Task: estimate the HSE03+SOC result for a freestanding sheet of MgAl$_2$Se$_4$ (magnesium aluminum selenide) (space group R$\bar{3}$m) (1 ML).
Answer: theoretical electronic band gap 1.97 eV

Task: estimate the PBEsol result for the (11$\bar{2}$0) facet of Mg$_2$InN (magnesium indium nitride) (space group R$\bar{3}$m) (4.8 Å thick layer).
Answer: theoretical electronic band gap 0.00 eV

Task: estimate the HSE06 result for the (010) facet of NaO$_2$Br (space group P2$_1$/c) (11.3 Å thick layer).
Answer: theoretical electronic band gap 3.72 eV

Task: estimate the HSE06 result for the (110) facet of Ti$_2$WNi intermetallic (space group P4/mmm) (4.4 Å thick layer).
Answer: theoretical electronic band gap 0.00 eV

Q: What does vdW-DF-cx give for Ba$_2$VO$_4$ (barium vanadium oxide) (space group I4/mmm)?
A: The theoretical electronic band gap is 0.00 eV.

Task: estimate the MS0 result for the (10-10) surface of MgCuP (space group P63mc) (13.7 Å film).
Answer: theoretical electronic band gap 0.00 eV

Q: What does PBEsol0 give for NaAgInGaTe$_4$ (space group I$\bar{4}$)?
A: The theoretical electronic band gap is 1.52 eV.

Task: estimate the HSE06 result for AuAg2In (space group I-4m2).
Answer: theoretical electronic band gap 0.00 eV

Q: What does HSEsol give for Pt$_5$PbP (platinum lead phosphide) (space group P4/mmm)?
A: The theoretical electronic band gap is 0.00 eV.

Task: estimate the r²SCAN result for TaNb$_5$W$_4$Mo$_2$ intermetallic (space group I4mm).
Answer: theoretical electronic band gap 0.00 eV

Task: estimate the HSE06 result for the (010) facet of Nb$_2$Te$_3$ (niobium telluride) (space group C2/m) (7.3 Å thick layer).
Answer: theoretical electronic band gap 0.00 eV

Q: What does vdW-DF3-opt1 give for RhPt$_2$Cu$_5$ intermetallic (space group I4/mmm)?
A: The theoretical electronic band gap is 0.00 eV.

Q: What does r²SCAN+SOC give for the (110) facet of Y$_2$SiS (space group I4$_1$/amd) (9.9 Å thick layer)?
A: The theoretical electronic band gap is 0.00 eV.

Task: estimate the PBEsol result for a (001) film of SrIr4Ga2Ge4 (about 9 Å thick (on the ordered crystal's own axes), with Sn for the outermost Ge).
Answer: theoretical electronic band gap 0.00 eV

Q: What does PBEsol+DMFT give for Rb2CuAuCl6 (space group I4/mmm)?
A: The theoretical electronic band gap is 1.99 eV.

Task: estimate the optB88-vdW result for the (110) facet of ZrTaIr$_2$ intermetallic (space group P4/mmm) (6.3 Å thick layer).
Answer: theoretical electronic band gap 0.00 eV